Calculated properties

Crystal  Case  Theory  Result
the first transition state in the aqueous cleavage of the Ge-O bond of Ge(OGeH3)(OH)2-OGeH3 (a cluster model of GeO2) by HCl  3 further explicit waters, etchant at 1 mol/L, its parts already together, associative path; at this point: Ge-Cl forms and H transfer  B3LYP-D4/C-PCM  Ge-O distance (bond to the leaving group) 1.871 Å; magnitude of the imaginary frequency 422 cm-1; Ge-Cl distance (forming bond) 2.486 Å; angle between the forming bond and the bond to the leaving group 176 degrees
first transition state in the aqueous cleavage of the Ge-O bond of GeH(GeH3)2-OH (a cluster model of germanium) by HCl  3 further explicit waters, etchant at 1 mol/L, its parts already together, associative path; at this point: Ge-Cl forms and 2 H transfers  B3LYP-D4/C-PCM  Ge-O distance (bond to the leaving group) 1.904 Å; magnitude of the imaginary frequency 424 cm-1; Ge-Cl distance (forming bond) 3.092 Å; angle between the forming bond and the bond to the leaving group 170 degrees
GeCl(OH)<sub>2</sub>-OGeH<sub>3</sub> cluster model of GeO<sub>2</sub> at the second transition state of Ge–O bond hydrolysis by liquid water  3 further explicit waters, in pure water, associative path; at this point: H transfer  B3LYP-D4/C-PCM  Ge-O distance (bond to the leaving group) 1.785 Å; magnitude of the imaginary frequency 554 cm-1
fifth transition state in the aqueous cleavage of the Ge-O bond of GeF3-OGe(OH)3 (a cluster model of GeO2) by HCl  3 further explicit waters, etchant at 1 mol/L, its parts already together, associative path; at this point: Ge-O breaks  B3LYP-D4/C-PCM  Ge-O distance (bond to the leaving group) 2.882 Å; magnitude of the imaginary frequency 61 cm-1
third transition state in the aqueous cleavage of the Ge-O bond of Ge(OH)3-OH by HF2⁻  3 further explicit waters, etchant at 1 mol/L, associative path; at this point: Ge-O breaks  B3LYP-D4/C-PCM  Ge-O distance (bond to the leaving group) 2.768 Å; magnitude of the imaginary frequency 92 cm-1
second intermediate in the aqueous cleavage of the Ge-O bond of Ge(OH)2F-OSiH3 (a cluster model of SiGe's oxide) by water  3 further explicit waters, in pure water, associative path; at this point: adduct  B3LYP-D4/C-PCM  Ge-O distance (bond to the leaving group) 1.884 Å
second activated complex formed when an aqueous OH⁻ ion cleaves the germanium–oxygen bond of the GeO<sub>2</sub> model compound GeCl<sub>3</sub>-OGeH<sub>3</sub>  3 further explicit waters, etchant at 1 mol/L, associative path; at this point: Ge-O forms  B3LYP-D4/C-PCM  Ge-O distance (bond to the leaving group) 1.806 Å; magnitude of the imaginary frequency 72 cm-1; Ge-O distance (forming bond) 2.713 Å; angle between the forming bond and the bond to the leaving group 78 degrees
third intermediate in the aqueous cleavage of the Ge-O bond of GeF3-OGe(OH)3 (a cluster model of GeO2) by H2O2 (keeping its O-O bond)  3 further explicit waters, etchant at 1 mol/L, associative path; at this point: adduct  B3LYP-D4/C-PCM  Ge-O distance (bond to the leaving group) 1.827 Å
the intermediate in the aqueous cleavage of the Ge-O bond of Ge(OH)3-OGeH3 (a cluster model of GeO2) by acid hydrolysis with H3O⁺  3 further explicit waters, etchant at 1 mol/L, associative path; at this point: adduct  B3LYP-D4/C-PCM  Ge-O distance (bond to the leaving group) 1.910 Å
second intermediate in the aqueous cleavage of the Ge-O bond of GeCl2(OH)-OGeH3 (a cluster model of GeO2) by water  3 further explicit waters, in pure water, associative path; at this point: adduct  B3LYP-D4/C-PCM  Ge-O distance (bond to the leaving group) 1.795 Å
fifth intermediate in the aqueous cleavage of the Ge-O bond of GeCl3-OGeH3 (a cluster model of GeO2) by H2O2 (keeping its O-O bond)  3 further explicit waters, etchant at 1 mol/L, associative path; at this point: adduct  B3LYP-D4/C-PCM  Ge-O distance (bond to the leaving group) 2.032 Å
second transition state in the aqueous cleavage of the Ge-O bond of GeH2(GeH3)-OH (a cluster model of germanium) by H2O2 (keeping its O-O bond)  3 further explicit waters, etchant at 1 mol/L, associative path; at this point: Ge-O breaks and 2 H transfers  B3LYP-D4/C-PCM  Ge-O distance (bond to the leaving group) 2.004 Å; magnitude of the imaginary frequency 97 cm-1
the second transition state in the aqueous cleavage of the Ge-O bond of GeCl(OH)2-OGeH3 (a cluster model of GeO2) by H2O2 (keeping its O-O bond)  3 further explicit waters, etchant at 1 mol/L, associative path; at this point: H transfer  B3LYP-D4/C-PCM  Ge-O distance (bond to the leaving group) 1.910 Å; magnitude of the imaginary frequency 477 cm-1
second intermediate in the aqueous cleavage of the Ge-O bond of Ge(OH)F2-OGe(OH)3 (a cluster model of GeO2) by F⁻  3 further explicit waters, etchant at 1 mol/L, associative path; at this point: adduct  B3LYP-D4/C-PCM  Ge-O distance (bond to the leaving group) 1.840 Å
first transition state in the aqueous cleavage of the Ge-O bond of Ge(OH)2F-OGe(OH)3 (a cluster model of GeO2) by acid hydrolysis with H3O⁺  3 further explicit waters, etchant at 1 mol/L, associative path; at this point: Ge-O forms  B3LYP-D4/C-PCM  Ge-O distance (bond to the leaving group) 1.761 Å; magnitude of the imaginary frequency 92 cm-1; Ge-O distance (forming bond) 2.838 Å; angle between the forming bond and the bond to the leaving group 80 degrees
gaseous Ge(OMe)⁻  triplet, anion of: methoxogermanium  ωB97X-D3(BJ)  Ge-O distance 1.887 Å
first intermediate in Ge–O bond rupture by aqueous HF<sub>2</sub>⁻ attack on a Ge(OH)<sub>3</sub>–OGe(OH)<sub>3</sub> cluster representing GeO<sub>2</sub>  3 further explicit waters, etchant at 1 mol/L, associative path; at this point: adduct  B3LYP-D4/C-PCM  Ge-O distance (bond to the leaving group) 1.880 Å; Ge-F distance (new bond) 1.884 Å; angle between the new bond and the bond to the leaving group 179 degrees
second intermediate (Int2) for HF<sub>2</sub>⁻ attack on GeCl<sub>2</sub>(OH)-OGeH<sub>3</sub> (a cluster representing GeO<sub>2</sub>) leading to Ge–O bond rupture in water  3 further explicit waters, etchant at 1 mol/L, associative path; at this point: adduct  B3LYP-D4/C-PCM  Ge-O distance (bond to the leaving group) 1.954 Å
the first intermediate in the aqueous cleavage of the Ge-O bond of GeCl(OH)2-OGeH3 (a cluster model of GeO2) by H2O2 (keeping its O-O bond)  3 further explicit waters, etchant at 1 mol/L, associative path; at this point: adduct  B3LYP-D4/C-PCM  Ge-O distance (bond to the leaving group) 1.785 Å
second intermediate in the aqueous cleavage of the Ge-O bond of GeCl3-OGeH3 (a cluster model of GeO2) by H2O2 (keeping its O-O bond)  3 further explicit waters, etchant at 1 mol/L, associative path; at this point: adduct  B3LYP-D4/C-PCM  Ge-O distance (bond to the leaving group) 1.790 Å
second transition state for Ge–O bond cleavage in the GeO<sub>2</sub> cluster model GeCl<sub>3</sub>-OGeH<sub>3</sub> by HF and H<sub>3</sub>O⁺ in aqueous solution  3 further explicit waters, etchant at 1 mol/L, its parts already together, associative path; at this point: H transfer  B3LYP-D4/C-PCM  Ge-O distance (bond to the leaving group) 1.840 Å; magnitude of the imaginary frequency 179 cm-1
third intermediate in the aqueous cleavage of the Ge-O bond of Ge(OH)3-OSiH3 (a cluster model of SiGe's oxide) by H2SO4  3 further explicit waters, etchant at 1 mol/L, its parts already together, associative path; at this point: adduct  B3LYP-D4/C-PCM  Ge-O distance (bond to the leaving group) 2.021 Å
fourth intermediate in the aqueous cleavage of the Ge-O bond of Ge(OH)F2-OGe(OH)3 (a cluster model of GeO2) by HF  3 further explicit waters, etchant at 1 mol/L, associative path; at this point: adduct  B3LYP-D4/C-PCM  Ge-O distance (bond to the leaving group) 2.141 Å
intermediate in the aqueous cleavage of the Ge-O bond of Ge(OH)3-OSiH3 (a cluster model of SiGe's oxide) by water (helped by NH3)  3 further explicit waters, etchant at 1 mol/L, associative path; at this point: adduct  B3LYP-D4/C-PCM  Ge-O distance (bond to the leaving group) 1.902 Å
second intermediate in the aqueous cleavage of the Ge-O bond of GeCl(OH)2-OGeH3 (a cluster model of GeO2) by acid hydrolysis with H3O⁺  3 further explicit waters, etchant at 1 mol/L, associative path; at this point: adduct  B3LYP-D4/C-PCM  Ge-O distance (bond to the leaving group) 1.963 Å
sixth transition state in the aqueous cleavage of the Ge-O bond of Ge(OH)2F-OSiH3 (a cluster model of SiGe's oxide) by HF with H3O⁺  3 further explicit waters, etchant at 1 mol/L, its parts already together, associative path; at this point: Ge-O breaks  B3LYP-D4/C-PCM  Ge-O distance (bond to the leaving group) 2.871 Å; magnitude of the imaginary frequency 60 cm-1
first transition state in the aqueous cleavage of the Ge-O bond of Ge(OH)3-OSiH3 (a cluster model of SiGe's oxide) by HBr  3 further explicit waters, etchant at 1 mol/L, its parts already together, associative path; at this point: Ge-Br forms and 2 H transfers  B3LYP-D4/C-PCM  Ge-O distance (bond to the leaving group) 1.934 Å; magnitude of the imaginary frequency 508 cm-1; Ge-Br distance (forming bond) 2.601 Å; angle between the forming bond and the bond to the leaving group 175 degrees
the first intermediate in the aqueous cleavage of the Ge-O bond of Ge(OH)2F-OGe(OH)3 (a cluster model of GeO2) by water  3 further explicit waters, in pure water, associative path; at this point: adduct  B3LYP-D4/C-PCM  Ge-O distance (bond to the leaving group) 1.782 Å
the first intermediate in the aqueous cleavage of the Ge-O bond of Ge(OH)F2-OGe(OH)3 (a cluster model of GeO2) by HF2⁻  3 further explicit waters, etchant at 1 mol/L, associative path; at this point: adduct  B3LYP-D4/C-PCM  Ge-O distance (bond to the leaving group) 1.799 Å
third transition state in the aqueous cleavage of the Ge-O bond of Ge(OH)2F-OSiH3 (a cluster model of SiGe's oxide) by HF with H3O⁺  3 further explicit waters, etchant at 1 mol/L, its parts already together, associative path; at this point: Ge-O forms and H transfer  B3LYP-D4/C-PCM  Ge-O distance (bond to the leaving group) 1.773 Å; magnitude of the imaginary frequency 79 cm-1; Ge-O distance (forming bond) 2.816 Å; angle between the forming bond and the bond to the leaving group 176 degrees
second transition state of F⁻ attack on the GeO<sub>2</sub> model cluster GeF<sub>3</sub>-OGe(OH)<sub>3</sub> in aqueous solution (Ge–O cleavage pathway)  3 further explicit waters, etchant at 1 mol/L, associative path; at this point: Ge-O forms  B3LYP-D4/C-PCM  Ge-O distance (bond to the leaving group) 1.799 Å; magnitude of the imaginary frequency 86 cm-1; Ge-O distance (forming bond) 2.987 Å; angle between the forming bond and the bond to the leaving group 72 degrees
first transition state in the aqueous cleavage of the Ge-O bond of Ge(OH)F2-OGe(OH)3 (a cluster model of GeO2) by H2O2 (keeping its O-O bond)  3 further explicit waters, etchant at 1 mol/L, associative path; at this point: Ge-O forms  B3LYP-D4/C-PCM  Ge-O distance (bond to the leaving group) 1.737 Å; magnitude of the imaginary frequency 109 cm-1; Ge-O distance (forming bond) 2.862 Å; angle between the forming bond and the bond to the leaving group 81 degrees